Calculated properties

C18H4Br4N4S4 [P-1], at 2 GPa
functional: HSEsol
remark: doubtful
hole mass (harmonic mean over directions): 1.315 m_e

SrPtI6 [#166]
functional: optB88-vdW
remark: doubtful: the gap is so narrow that the bands may be inverted
hole mass (harmonic mean over directions): 1.476 m_e

Ag2SiS3 [#14], +3% (001) biaxial strain, out-of-plane dimension fixed
functional: r2SCAN meta-GGA
hole mass (harmonic mean over directions): 1.241 m_e
energy relative to the unstrained cell: 9.302 meV/atom
mean in-plane stress, positive in tension: 1.336 GPa

SbGaO3 [#99]
functional: r2SCAN+D3(BJ)
hole mass (harmonic mean over directions): 0.561 m_e

MgPb2I6 [#12]
functional: rev-vdW-DF2
remark: doubtful
hole mass (harmonic mean over directions): 1.234 m_e

ScNaV2O7 [C2]
functional: r2SCAN-L
remark: doubtful
hole mass (harmonic mean over directions): 3.668 m_e

HfTeHI [R3m], +6.75% shear strain between [1-100] and [0001]
functional: rVV10
hole mass (harmonic mean over directions): 0.607 m_e
energy relative to the unstrained cell: 4.011 meV/atom
shear stress: 0.877 GPa

MnTiF6 [Fm-3m]
functional: r2SCAN meta-GGA
hole mass (harmonic mean over directions): 1.520 m_e
largest spin moment on one atom: 4.489 μB

InS [Pnnm], -3% uniaxial strain along [100]
functional: TASK
hole mass (harmonic mean over directions): 0.657 m_e

β-cristobalite SiO2 [#122], +2.4% (100) biaxial strain, out-of-plane dimension fixed
functional: SCAN+rVV10
hole mass (harmonic mean over directions): 3.176 m_e
energy relative to the unstrained cell: 5.515 meV/atom
mean in-plane stress, positive in tension: 2.668 GPa

ordered CdSi0.5Ge0.5P1.5Sb0.5 [#1]
functional: PBEsol+D3(BJ)
hole mass (harmonic mean over directions): 0.157 m_e

CsKIn2F6 [R3], +2.4% biaxial strain in the (10-10) plane, other dimensions held
functional: DFT-LDA
remark: doubtful
hole mass (harmonic mean over directions): 1.671 m_e